First-principles data

DFT-HSE06 gives intermetallic Mg3La2YAg3 in Amm2 (remark: doubtful: it includes the strain energy of another functional's geometry) an E_mix (ref. MgLaAg and MgYAg, both P-62m) of 3.433 meV per atom.